Compound; System; Functional; Remark; Result
Si2Cl6 adsorbed on the Si-terminated CoSi2(111) surface precovered with 16.1 Si atoms/nm²; A = 1.12 nm²; r²SCAN+rVV10//rev-vdW-DF2; the same calculation in rev-vdW-DF2 missed its lab check on clean surfaces; "E_ads (negative if bound) -0.49 eV; ΔE_ads relative to the clean surface (positive = weaker adsorption) 0.02 eV"
Ir(C2H4)2(acetylacetonato) complex on Ir(211) pre-dosed with 2.2 Si per nm²; 1.82 nm² cell, acac: acetylacetonate; r²SCAN+rVV10//rev-vdW-DF2; "the same calculation in rev-vdW-DF2 missed its lab check on clean surfaces; an adsorbed state may be short-lived"; E_ads (negative if bound) -4.33 eV
CF2/α-cristobalite SiO2(101) with 4.9 NH2 nm⁻²; molecular adsorption, coverage 0.61 nm⁻²; ωB97M-V//r²SCAN+rVV10; "not checked against measurements; the surface is metastable, as it has a lower form; at best metastable, as a reacted form is lower in r2SCAN+rVV10"; adsorption energy E_ads (negative = exothermic) -0.36 eV
Hf(NMe2)4 adsorbed on Ge(100)-(2×1), with one SH and one H on each dimer, and every SH on the same side of the row; molecular adsorption, coverage 0.78 nm⁻²; RPBE-D3//r²SCAN+rVV10; "not checked against measurements; at best metastable, as a reacted form is lower in r2SCAN+rVV10"; adsorption energy E_ads (negative = exothermic) -0.69 eV